First-principles data

HSE06 predicts that tetragonal CaRh2GaSi (space group I4mm) has a ΔE_f of -1.01 eV per atom.
PBEsol predicts that orthorhombic BaCa2O3 (space group Immm) (remark: doubtful) has an electron effective mass m* of 0.52 m_e.
HISS gives Cu3Au-type HfIr3 (+2.25% [001]/[110] shear strain) (remark: without LO-TO splitting) a highest optical phonon frequency at Γ of 193 cm^-1.
HSE06 predicts that monoclinic ZnPt2Si2 (space group C2/m) (lattice parameters set to MgPt2Si2 values) has a D(E) averaged from about 0.2 eV below to about 0.2 eV above E_F of 0.278 states/eV per atom.